DFT results

- V2WGe2Si4 (C222): r2SCAN+SOC D(E) averaged from about 0.2 eV below to about 0.2 eV above E_F 0.403 states/eV per atom
- Ni2NbTi3 (Fmm2): HSE06 D(E) averaged from about 0.2 eV below to about 0.2 eV above E_F 0.796 states/eV per atom
- SnCu3Sr2 (R-3m): r2SCAN D(E) averaged from about 0.2 eV below to about 0.2 eV above E_F 0.461 states/eV per atom, free-carrier plasma energy averaged over all directions 4.774 eV, Drude ħω_p (ab-plane component) 4.293 eV, c-axis Drude plasma frequency 5.615 eV, bulk resistivity × MFP, directional mean 14.77 10⁻¹⁶ Ω m², ρ_0λ within the basal plane 17.49 10⁻¹⁶ Ω m²
- Nb2HfN (P4/nmm), +3% biaxial strain in the (001) plane: HSE06 (remark: doubtful: the average over energy may be far from the value at the Fermi level itself, and can even change the other way) D(E) averaged from about 0.2 eV below to about 0.2 eV above E_F 0.548 states/eV per atom
- Nb2PdS4Se2 (C2/m), -1% uniaxial strain along [010]: HSE12s D(E) averaged from about 0.2 eV below to about 0.2 eV above E_F 0.142 states/eV per atom
- Y6Al2N (Fm-3m): LDA (remark: doubtful: the average over energy may be far from the value at the Fermi level itself, and can even change the other way) D(E) averaged from about 0.2 eV below to about 0.2 eV above E_F 0.735 states/eV per atom
- GaB4P5 (R3m): AM05 D(E) averaged from about 0.2 eV below to about 0.2 eV above E_F 0.087 states/eV per atom
- In2Se (P-3m1), -1.5% biaxial strain in the (11-20) plane, other dimensions held: HSE06 D(E) averaged from about 0.2 eV below to about 0.2 eV above E_F 0.266 states/eV per atom, mean magnitude of the group velocity on the Fermi surface 8.904 10⁵ m/s, strain energy per atom 2.961 meV per atom, mean in-plane stress σ_∥ (positive = tensile) -1.227 GPa
- ScAuGaAl4 (P4/mmm): HSE06 D(E) averaged from about 0.2 eV below to about 0.2 eV above E_F 0.264 states/eV per atom, polycrystalline shear modulus in the Voigt-Reuss-Hill approximation 27.46 GPa, Young's modulus (Voigt–Reuss–Hill average) 74.88 GPa, C11 177.3 GPa, C12 30.51 GPa, C13 69.26 GPa
- TiNb3Mo2C3 (P3m1): LDA D(E) averaged from about 0.2 eV below to about 0.2 eV above E_F 0.539 states/eV per atom
- MnP-type PdSi: r2SCAN-L D(E) averaged from about 0.2 eV below to about 0.2 eV above E_F 0.287 states/eV per atom
- CuSbS (C2/m), at 3 GPa: vdW-DF2 D(E) averaged from about 0.2 eV below to about 0.2 eV above E_F 0.784 states/eV per atom
- BiFeLa3 (R3m), +2% biaxial strain in the (0001) plane, other dimensions held: LDA D(E) averaged from about 0.2 eV below to about 0.2 eV above E_F 0.874 states/eV per atom, strain energy per atom 9.441 meV per atom, mean in-plane stress σ_∥ (positive = tensile) 2.716 GPa
- HfZr2MoN4 (Pmmm): HSE06 D(E) averaged from about 0.2 eV below to about 0.2 eV above E_F 0.242 states/eV per atom
- MoNbB2 (Amm2): HSE03 D(E) averaged from about 0.2 eV below to about 0.2 eV above E_F 0.339 states/eV per atom, mean magnitude of the group velocity on the Fermi surface 6.380 10⁵ m/s
- AlTi3 (I4/mmm), on the lattice of Ti3In: PBEsol D(E) averaged from about 0.2 eV below to about 0.2 eV above E_F 1.109 states/eV per atom, mean magnitude of the group velocity on the Fermi surface 2.020 10⁵ m/s, free-carrier plasma energy averaged over all directions 3.112 eV, Drude ħω_p (ab-plane component) 3.523 eV, bulk resistivity × MFP, directional mean 13.44 10⁻¹⁶ Ω m², ρ_0λ within the basal plane 10.64 10⁻¹⁶ Ω m²
- Zn2LaCaAs2 (P-3m1): PBEsol (remark: doubtful: the average over energy may be far from the value at the Fermi level itself, and can even change the other way) D(E) averaged from about 0.2 eV below to about 0.2 eV above E_F 0.600 states/eV per atom
- Al2NiSc (Cmcm): vdW-DF-C09 D(E) averaged from about 0.2 eV below to about 0.2 eV above E_F 0.432 states/eV per atom
- MoP2 (Cmc2_1), +2.25% shear strain between [001] and [010]: SOGGA11 D(E) averaged from about 0.2 eV below to about 0.2 eV above E_F 0.172 states/eV per atom, strain energy per atom 3.453 meV per atom, tangential stress 3.327 GPa
- MgHg2SSe2 (Immm), on the lattice of MgCd2SSe2: optB88-vdW D(E) averaged from about 0.2 eV below to about 0.2 eV above E_F 0.324 states/eV per atom
- AlGaInSc (Pmmm): HSE06 D(E) averaged from about 0.2 eV below to about 0.2 eV above E_F 0.379 states/eV per atom
- SnNi3 (Pm-3m), on the lattice of Ni3Ga: WC D(E) averaged from about 0.2 eV below to about 0.2 eV above E_F 0.578 states/eV per atom, mean magnitude of the group velocity on the Fermi surface 1.753 10⁵ m/s, highest spin magnetic moment among all atomic sites 0.000 μB
- RuB2 (Pmmn), -1% biaxial strain in the (100) plane: vdW-DF3-opt1 D(E) averaged from about 0.2 eV below to about 0.2 eV above E_F 0.227 states/eV per atom, strain energy per atom 3.901 meV per atom, mean in-plane stress σ_∥ (positive = tensile) -6.670 GPa
- CrMn2Ni (P4/mmm), +1.5% uniaxial strain along [100]: LAK D(E) averaged from about 0.2 eV below to about 0.2 eV above E_F 1.136 states/eV per atom, mean magnitude of the group velocity on the Fermi surface 2.027 10⁵ m/s, spin polarization ratio near the Fermi energy 4.25 %, highest spin magnetic moment among all atomic sites 3.615 μB
- InTiHf3 (Imm2), +3% uniaxial strain along [100], other dimensions held: PBEsol D(E) averaged from about 0.2 eV below to about 0.2 eV above E_F 1.016 states/eV per atom, strain energy per atom 7.961 meV per atom, uniaxial tensile stress (negative in compression) 4.206 GPa
- LaAu (Cmcm): mBEEF D(E) averaged from about 0.2 eV below to about 0.2 eV above E_F 0.691 states/eV per atom, mean magnitude of the group velocity on the Fermi surface 4.635 10⁵ m/s
- AgCuIn2 (I4/mmm): r2SCAN D(E) averaged from about 0.2 eV below to about 0.2 eV above E_F 0.321 states/eV per atom, mean magnitude of the group velocity on the Fermi surface 11.29 10⁵ m/s, free-carrier plasma energy averaged over all directions 8.946 eV, Drude ħω_p (ab-plane component) 9.046 eV, c-axis Drude plasma frequency 8.743 eV, bulk resistivity × MFP, directional mean 8.537 10⁻¹⁶ Ω m²
- Mo3Nb5 (P4/mmm): HSE06 D(E) averaged from about 0.2 eV below to about 0.2 eV above E_F 0.660 states/eV per atom
- Pt2Pd2Mg (Immm), on the lattice of Pt2Pd2Zn: r2SCAN D(E) averaged from about 0.2 eV below to about 0.2 eV above E_F 0.861 states/eV per atom
- Al3RhPtRu (Amm2): PBEsol D(E) averaged from about 0.2 eV below to about 0.2 eV above E_F 0.391 states/eV per atom, polycrystalline shear modulus in the Voigt-Reuss-Hill approximation 89.99 GPa, Young's modulus (Voigt–Reuss–Hill average) 231.4 GPa, free-carrier plasma energy averaged over all directions 3.444 eV, bulk resistivity × MFP, directional mean 18.79 10⁻¹⁶ Ω m², Hill-averaged Poisson ratio 0.286
- AgZnGaAl2 (I4mm), on the lattice of MgZnGaAl2: r2SCAN D(E) averaged from about 0.2 eV below to about 0.2 eV above E_F 0.278 states/eV per atom, free-carrier plasma energy averaged over all directions 6.239 eV, Drude ħω_p (ab-plane component) 6.843 eV, c-axis Drude plasma frequency 4.808 eV, bulk resistivity × MFP, directional mean 12.87 10⁻¹⁶ Ω m², ρ_0λ within the basal plane 10.93 10⁻¹⁶ Ω m²
- Ta2TiB4 (Immm): LAK D(E) averaged from about 0.2 eV below to about 0.2 eV above E_F 0.175 states/eV per atom